orthorhombic Ga₃Rh₂Sc (space group Cmcm, No. 63); r²SCAN; hyperbolic spectral bandwidth Δ(ħω): 0.00 eV; absorptive part ε_2 of the interband dielectric function averaged from 800 to 2500 nm: 35
Sr2Au5Ga4 (space group Fmmm); r²SCAN; hyperbolic spectral bandwidth Δ(ħω): 0.00 eV; absorptive part ε_2 of the interband dielectric function averaged from 800 to 2500 nm: 47
Ca2Ni12Si7 (space group P-6); r²SCAN; hyperbolic spectral bandwidth Δ(ħω): 0.00 eV; absorptive part ε_2 of the interband dielectric function averaged from 800 to 2500 nm: 47
orthorhombic AuCaPdSr (space group Amm2, No. 38); r²SCAN; hyperbolic spectral bandwidth Δ(ħω): 0.00 eV; absorptive part ε_2 of the interband dielectric function averaged from 800 to 2500 nm: 18
tetragonal CuMg₃Pt₁₂ (space group P4/mmm, No. 123); r²SCAN; hyperbolic spectral bandwidth Δ(ħω): 0.00 eV; absorptive part ε_2 of the interband dielectric function averaged from 800 to 2500 nm: 46
tetragonal Ag₃AuLa₂Sn₄ (space group P-4m2, No. 115); r²SCAN; hyperbolic spectral bandwidth Δ(ħω): 0.00 eV; absorptive part ε_2 of the interband dielectric function averaged from 800 to 2500 nm: 27
tetragonal Cu₂RhZn (space group I-4m2, No. 119); r²SCAN; hyperbolic spectral bandwidth Δ(ħω): 0.00 eV; absorptive part ε_2 of the interband dielectric function averaged from 800 to 2500 nm: 23
tetragonal AuPdZr (space group I4mm, No. 107); r²SCAN; hyperbolic spectral bandwidth Δ(ħω): 0.00 eV; absorptive part ε_2 of the interband dielectric function averaged from 800 to 2500 nm: 9.2
LaPd3Ge2 (space group P63/mmc); r²SCAN; hyperbolic spectral bandwidth Δ(ħω): 0.00 eV; absorptive part ε_2 of the interband dielectric function averaged from 800 to 2500 nm: 30
tetragonal Ag₄SnZn (space group P4/mmm, No. 123); r²SCAN; hyperbolic spectral bandwidth Δ(ħω): 0.00 eV; absorptive part ε_2 of the interband dielectric function averaged from 800 to 2500 nm: 36
Hf4AuZn3 (space group Pmm2); r²SCAN; hyperbolic spectral bandwidth Δ(ħω): 0.00 eV; absorptive part ε_2 of the interband dielectric function averaged from 800 to 2500 nm: 34
orthorhombic IrRhTi₆ (space group Cmmm, No. 65); r²SCAN; hyperbolic spectral bandwidth Δ(ħω): 0.00 eV; absorptive part ε_2 of the interband dielectric function averaged from 800 to 2500 nm: 50
orthorhombic AgRh₅Sc₆ (space group Immm, No. 71); r²SCAN; hyperbolic spectral bandwidth Δ(ħω): 0.00 eV; absorptive part ε_2 of the interband dielectric function averaged from 800 to 2500 nm: 36
SrSc2Pd9 (space group R-3m); r²SCAN; hyperbolic spectral bandwidth Δ(ħω): 0.00 eV; absorptive part ε_2 of the interband dielectric function averaged from 800 to 2500 nm: 42
Sc5Mg2Ir2Pd (space group P4/mbm); r²SCAN; hyperbolic spectral bandwidth Δ(ħω): 0.00 eV; absorptive part ε_2 of the interband dielectric function averaged from 800 to 2500 nm: 38
orthorhombic La₂Mg₄PtRh (space group Amm2, No. 38); r²SCAN; hyperbolic spectral bandwidth Δ(ħω): 0.00 eV; absorptive part ε_2 of the interband dielectric function averaged from 800 to 2500 nm: 33